Simulation summary

PtBr<sub>2</sub>I<sub>2</sub> [No. 65]
functional: r2SCAN+D3(BJ)-ATM
calculated largest eigenvalue gap in the neighborhood of the Fermi level: 0.446 eV
calculated E<sub>LUMO</sub> − E<sub>HOMO</sub>: 0.446 eV